First-principles data

crystal  system  method  remark  electronic energy of the quintet relative to the septet [eV]
gaseous MnI  name: manganese monoiodide  r2SCAN-D4//ωB97X-D3(BJ)  the quintet is spin-contaminated, so the true gap may differ much  0.81
gaseous CrI⁻  septet, anion of: chromium monoiodide  ωB97M-V//ωB97X-D3(BJ)  the quintet is spin-contaminated, so the true gap may differ much; a ground state's spin is unsure  0.14
gaseous Mn(O2CH)2⁻  septet, anion of: bis(formato)manganese  r2SCAN-D4//ωB97X-D3(BJ)  a ground state's spin is unsure  0.19
gaseous Mn(OAc)  name: (acetato)manganese  r2SCAN-D4//ωB97X-D3(BJ)  the quintet is spin-contaminated, so the true gap may differ much  0.85
gaseous CrCp⁻  septet, anion of: (cyclopentadienyl)chromium  PBE0-D3(BJ)//ωB97X-D3(BJ)  the quintet is spin-contaminated, so the true gap may differ much  0.58
gaseous ReI  name: rhenium monoiodide  B2GP-PLYP-D3(BJ)//ωB97X-D3(BJ)  a ground state's spin is unsure  0.12
gaseous Mn(iPr-amd)  name: (N,N'-diisopropylacetamidinato)manganese  PBE0-D3(BJ)//ωB97X-D3(BJ)  the quintet is spin-contaminated, so the true gap may differ much  0.64
gaseous Mn(OH)  name: hydroxomanganese  r2SCAN-D4//ωB97X-D3(BJ)  the quintet is spin-contaminated, so the true gap may differ much  0.71
gaseous Mn(allyl)  name: (allyl)manganese  PBE0-D3(BJ)//ωB97X-D3(BJ)  the quintet is spin-contaminated, so the true gap may differ much  0.53
gaseous Mn(OAc)2⁻  septet, anion of: bis(acetato)manganese  ωB97M-V//ωB97X-D3(BJ)  a ground state's spin is unsure  -0.11
gaseous MoCl⁻  septet, anion of: molybdenum monochloride  PBE0-D3(BJ)//ωB97X-D3(BJ)  the quintet is spin-contaminated, so the true gap may differ much; a ground state's spin is unsure  0.37
gaseous MnCl  name: manganese monochloride  ωB97M-V//ωB97X-D3(BJ)  the quintet is spin-contaminated, so the true gap may differ much  0.21
gaseous Mo(Me-amd)⁻  septet, anion of: (N,N'-dimethylacetamidinato)molybdenum  r2SCAN-D4//ωB97X-D3(BJ)  a ground state's spin is unsure  0.33
gaseous Mn(O2CH)  name: (formato)manganese  B2GP-PLYP-D3(BJ)//ωB97X-D3(BJ)  the quintet is spin-contaminated, so the true gap may differ much  0.60
gaseous Mo(PH3)  name: (phosphine)molybdenum  r2SCAN-D4//ωB97X-D3(BJ)  the quintet is spin-contaminated, so the true gap may differ much; a species has a lower, rearranged form  0.84